Computed values

## TiCoNiCu [P4mm]
DFT-PBEsol results
ΔHf: -0.3 eV per atom

## Ca3Pd [Pnma]
DFT (r2SCAN) results
ΔHf: -0.4 eV per atom

## LaScO3 [R-3]
hybrid DFT (HSE06) results
ΔHf: -3.6 eV per atom

## MnNiCu2 [I-4m2]
OFR2 results
remark: doubtful: it includes the strain energy of another functional's geometry
ΔHf: 0.0 eV per atom